First-principles data

Compound & Symmetry & System & Functional & Mean nearest-neighbor separation [Å] & Extent of the slab's atomic coordinates along the surface normal [Å] & Minimum nearest-neighbour distance [Å] \\
\hline
(100) orthorhombic WMoN$_2$ surface & No. 44 & 5.7 Å slab & DFT-PBEsol & 2.079 & 4.148 & 2.037 \\
HfWCN & P3m1 & (11-20) surface, 8.9 Å film & DFT-PBEsol & 2.108 & 7.582 & 1.985 \\